Calculated properties

crystal & symmetry & case & method & remark & result \\
\hline
4H-SiC(000-1), with one H on each top C atom, after adsorbing 1.0 O per nm² & - & reaction O(g) → O(surface), 0.98 nm² cell & rev-vdW-DF2//r2SCAN+rVV10 & r2SCAN+rVV10 missed its lab check on metals; a rebuilt layer, which a real surface needn't reach; on the hexagonally stacked one of this polytype's two terraces & integral reaction energy at this coverage, averaged from zero coverage -4.97 eV \\
aminated monoclinic HfO2(001), with 3.8 bridging NH2 and 3.8 bridging OH per nm², then modified (added HCl: 1.9 per nm²) & - & recoil ejection of HfCl from the surface, kick along the outward normal to the entire HfCl group with the ligands it shares with neighbours, 6 Hf–O and 1 Cl–Hf surface bonds, Hf 3.18 Å beneath the top atom, cell area 1.06 nm², 0 K & r2SCAN meta-GGA & not checked against measurements & neutral HfCl removal energy at frozen geometry 22.28 eV \\
amorphous Ga-Zn oxide (Ga:Zn = 2:1) & - & O atom (neighbours Ga at 1.83 Å (which has 4 O), Ga at 1.84 Å (4 O), Zn at 1.94 Å (4 O); 2.24 Å from the defect) at an O vacancy holding one H (charge +1; as H on metal; the missing O was bonded to 2 Ga and 1 Zn; nearest metals Ga at 1.6 Å, Zn at 2.4 Å, Ga at 2.4 Å, Ga at 3.1 Å and Ga at 3.1 Å) & LAK on r2SCAN geometries & such values missed their lab check; a learned potential made the glass & nuclear quadrupole coupling constant C_Q of ¹⁷O 5.37 MHz; η (EFG) 0.48 \\
thermal ABC-type ALD of Mo₅Si₃ (A = MoO₂Br₂, B = SiH₄, C = H₂) on Si-terminated Mo₅Si₃(110) & - & doses: 10 Pa for 2 s then 100 Pa for 10 s then 100 Pa for 10 s, with 5 s purges & a mean-field microkinetic model on rev-vdW-DF2 (worse than guessing on published processes) & this model missed its lab check; some by-products' volatility is assumed; saturation is unsure, as dense layers rebuild the surface; no growth of Mo5Si3, with solid SiO2 favoured; that may be false, as this functional puts deposition too far uphill & net per-cycle Mo growth at 100 °C 0.00 atoms/nm²; net per-cycle Si growth at 100 °C 0.00 atoms/nm²; net per-cycle Mo growth at 200 °C 0.00 atoms/nm²; net per-cycle Si growth at 200 °C 0.00 atoms/nm²; net per-cycle Mo growth at 300 °C 0.00 atoms/nm²; net per-cycle Si growth at 300 °C 0.00 atoms/nm² \\
α-cristobalite SiO₂(101) with a single-silanol density of 4.9 nm⁻² & - & band of the Si-O stretch of OH bonded to Si (mixed with the motion of the slab's own bonds; one mode per cell) at the reacting site before the step O-HfCl3* + H → O-HfCl2* + HCl (earlier: HfCl4 binds at O-H and loses Cl as HCl), cell area 1.6 nm² & GGA-PBEsol & - & mean bond distance of the stretching bonds 1.643 Å \\
zincblende gallium monophosphide & F-43m & substitutional titanium impurity at the gallium site, charge 0, spin 1/2, about D2 symmetry, nucleus: Ga with 4 P at 2.36 Å, 3.87 Å from the atom with the most spin, mean of 4 alike & HSE06 hybrid DFT & the isotropic part lacks core polarization & principal value of A(⁶⁹Ga) closest to zero 47.9 MHz; middle principal value of A(⁶⁹Ga) by magnitude 48.1 MHz; ⁶⁹Ga principal hyperfine coupling constant (largest in magnitude) 53.5 MHz \\
amorphous ternary oxide containing indium and zinc in a mole ratio of 2 to 1 & - & O atom (neighbours Zn at 1.92 Å (which has 4 O), Zn at 2.02 Å (5 O), In at 2.15 Å (5 O), In at 2.23 Å (6 O)), pristine, quenched model 7, 1 eV broadening, energies calibrated against the measured ZnO peak & LAK with a full core hole on r2SCAN geometries & not checked against measurements; a learned potential made the glass & O K-edge XAS peak cross-section (1st of 4 peaks) 0.88 Mb; cross section at the 2nd of 4 maxima in the O K-edge NEXAFS 0.79 Mb; O K-edge XAS peak height (absolute cross section, 3rd of 4 peaks) 0.75 Mb; absolute height of the 4th of 4 oxygen K-edge XAS peaks 0.34 Mb \\
elementary step CH₃OH* ⟶ CH₂OH* + H* on a Ru(10-15) surface precovered with 2,4-dimethylpentadienyl (C7H11) at 1.2 nm⁻² & - & 1.69 nm² cell, dmpd: 2,4-dimethylpentadienyl & harmonic transition-state theory on optB88-vdW//rev-vdW-DF2 & the same calculation in rev-vdW-DF2 missed its lab check on clean surfaces' barriers; any barrier to entering the layer is left out & base-10 logarithm of the reaction probability per incident gas molecule at 300 °C, if not blocked by the layer -0.2 \\
gas-phase oxidative addition Ru(Me-amd)2(CO) + SiH2Cl2 → RuH(Me-amd)2(SiHCl2)(CO) & - & Me-amd: N,N'-dimethylacetamidinate & ωB97X-D3(BJ) & the bond is only partly broken in the product & Si···H separation in the product after cleavage of this bond 1.78 Å; Si–H Mayer bond order in the product (broken bond) 0.39; length of the new ruthenium–silicon bond in the reaction product 2.35 Å; Mayer bond order of the product's new ruthenium–silicon bond 0.68; length of the new ruthenium–hydrogen bond in the reaction product 1.61 Å; Mayer bond order of the product's new ruthenium–hydrogen bond 0.59 \\
monoclinic ZrO2 & P21/c & Li on Zr's site, charge -1, C1 symmetry, local vibrational mode: the only one, mainly a stretch of O-O & r2SCAN meta-GGA & - & KE(defect O)/KE(mode) 0.51; fraction of the mode's kinetic energy on one O atom 1.48 Å from the defect O atom 0.48 \\
bare GaAs(110) surface & - & Sn atom (bonded to 3 N, and to As of the surface) of intact adsorbed Sn(NMe2)4, θ = 0.74 nm⁻² & r2SCAN+rVV10 & partly dissociated, with a bond stretched by over 18% & shortest Sn–N bond 2.05 Å; longest Sn–N bond length 2.19 Å; length of the Sn-As bond to the substrate 2.65 Å; Δz above the uppermost heavy atom of the adsorbate-free surface 2.2 Å \\
oxygen interstitial (O_i) in a-In-Ga-Zn-O with In:Ga:Zn = 4:1:1 & - & site hosting a peroxide (O–O) dimer at q = 0, O neighbours In at 2.15, 2.37 Å and O neighbours In at 2.15, 2.28, 2.38 Å, n-type limit with E_F at the CBM, O chemical potential from ½O₂ & DD-PBE0 & a learned potential made the glass; not checked against measurements, and a related check on crystals missed; a single hole may be bound too weakly; one site in one model; includes a lasting rearrangement of the glass & defect formation energy, q = -1 -0.03 eV \\
amorphous mixed oxide of indium, gallium and zinc in the atomic proportions 1:4:1 & - & Ga atom (with a share of the trapped electrons; neighbours O at 1.79, 1.99 and 2.15 Å; nearest metal In at 2.63 Å; 1.9 Å from the defect) at an O vacancy holding one H (charge -1; as H on metal; the missing O was bonded to 1 In and 2 Ga; nearest metals In at 1.7 Å, Ga at 1.9 Å, Ga at 1.9 Å, Ga at 3.2 Å and Ga at 3.6 Å) & r2SCAN meta-GGA & not checked against measurements; a learned potential made the glass; metals trap two of the electrons, and in HSE06 such forms are almost never as stable as charge +1; without the cell's charged background, about 0.2 eV higher per unit of positive charge; with the core hole its sign may differ & initial-state gallium 1s core-electron binding energy minus its mean value in the film without defects 0.07 eV; Ga 1s binding energy shift without final-state effects, relative to the same atom in the absence of the defect 0.09 eV \\
ALD surface step RhF₆* + Zn* → RhF₅* + ZnF* on Rh(111) with 15.9 nm⁻² of preadsorbed Zn & - & surface cell area 1.01 nm² & RPBE//rev-vdW-DF2 & it may split as it lands; the barrier may be too low, as DFT didn't follow the whole path; a lower minimum lies just before the saddle; DFT didn't follow the whole path; the top lies below the separated reactants or products & E_TS − E_IS, with the reactants adsorbed separately as the initial state -0.24 eV \\
diamond cubic Si & Fd-3m & C on Si's site next to interstitial Cr, net spin 5 μB at charge +1 and 4 μB at charge 0, in a metastable form at charge 0 & HSE06 hybrid DFT & the pair isn't bound at some charges; a lower electronic state isn't ruled out & charge-state transition level (+1/0) referenced to the VBM 1.04 eV; charge-state transition level (+1/0) under the CBM 0.10 eV \\
zincblende boron monophosphide & F-43m & substitutional niobium impurity at the boron site & HSE06 hybrid DFT & less sure for a partly filled d or f shell; a charge may not be stable & charge-state transition level (+2/+1) referenced to the VBM 0.41 eV; charge-state transition level (+2/+1) under the CBM 1.55 eV; charge-state transition level (+1/0) referenced to the VBM 0.61 eV; charge-state transition level (+1/0) under the CBM 1.35 eV \\
clean wurtzite ZnO(10-10) surface & - & reaction WF5* → WF4* + F* (further dissociation; following WF6 → WF5* + F*; the grafted W is bonded to one O of the surface), 1.34 nm² surface cell & RPBE//r2SCAN+rVV10 & not checked against measurements; the initial surface has a lower form & reaction energy 0.06 eV; reaction energy to the product at the most stable site found -1.10 eV \\
titanium(III) nitride & Fm-3m & A step (close-packed, with a square microfacet) on the Ti-ended (111) surface, single-height unreconstructed steps separated by 12.0 Å terraces on (223), energetically preferred edge termination in PBEsol at the centre of the chemical potential window, lowest coordination number 3 on N, surplus of 1.3 N atoms per period with respect to bulk and terraces, averaged over Ti sites having 3 neighbours out to 2.53 Å & GGA-PBEsol & - & outward displacement from the bulk position normal to the vicinal surface -0.14 Å; mean signed deviation of bond lengths from their bulk values -4.8 %; occupied d-band center relative to the Fermi level -2.62 eV \\
MoF₆* → MoF₅* + F* on Mo(321) already carrying 5.4 × 10¹⁴ Al adatoms/cm² & - & surface cell area 1.11 nm² & RPBE//rev-vdW-DF2 & the top lies below the separated reactants or products & barrier height from the adsorbed reactant to the transition state -0.01 eV; transition-state energy relative to the gas-phase reactant -1.69 eV \\
elementary step SiH₂N(C(CH₃)(NCH₃))(CH₃)* → SiH₂* + Me-amd* on Ni/Si-terminated NiSi(010), axis setting b < a < c & - & Me-amd: N,N'-dimethylacetamidinate & rev-vdW-DF2 & this method missed its lab check & barrier height from the adsorbed reactant to the transition state 0.40 eV \\
a free-standing (001) film of 5 cation layers cut from β (C2/m) Ga2O3 & - & indexed on a 12.2 × 3.0 × 5.8 Å cell, bare & r2SCAN+rVV10 & not checked against measurements & surface stress σ_s parallel to the 3.04 Å side of the cell (+ tensile, − compressive) -1.60 N/m; surface stress component perpendicular to the 3.04 Å axis (positive in tension) 2.62 N/m \\
Ge on Hf's site near the interface of monoclinic HfO2(001) on amorphous SiO2 & - & depth 0.5 Å into m-HfO₂ measured from interface 2, 7 O neighbours & HSE06 hybrid DFT & one site in one model; a metastable level; includes a wider rearrangement of the stack; this method missed its lab check & height of the +1/0 charge-state transition level above the valence band maximum of monoclinic HfO₂ 0.64 eV; (+1/0) defect level below E_C of monoclinic HfO₂ 5.05 eV; ε(+1/0) − E_VBM, a-SiO₂ 1.25 eV; trap level (+1/0) below E_C of a-SiO₂ 6.22 eV \\
Al2O3 on In0.5Ga0.5As(110) & - & added F atom (bonded to 1 Al at 1.79 Å; 2.2 Å into the amorphous Al2O3 from the interface) at an As dangling bond (backed by two Ga and one In) with added F (charge -2; 0.7 Å into the amorphous Al2O3 from the interface) in a stack & HSE06 hybrid DFT & one small model of the interface; the alloy is an ordered stand-in; the passivant doesn't stay bonded at the defect; the defect has rebonded away from its first site & ground-state IAO charge of F -0.57 e \\
rutile (titanium(IV) oxide) & - & substitutional palladium impurity at the titanium site, charge -1, spin 1/2, about D2h symmetry, nucleus: Ti with 6 O at 1.88 to 2.01 Å, 2.91 Å from the atom with the most spin, mean of 2 alike & HSE06 hybrid DFT & hardly checked against measurements for such a metal & principal value of A(⁴⁷Ti) with the smallest magnitude 0.74 MHz; intermediate-magnitude principal value of the ⁴⁷Ti hyperfine tensor 0.81 MHz; principal titanium-47 hyperfine parameter of greatest magnitude 1.74 MHz; core-polarization (CP) term of the ⁴⁷Ti contact hyperfine interaction 1.04 MHz \\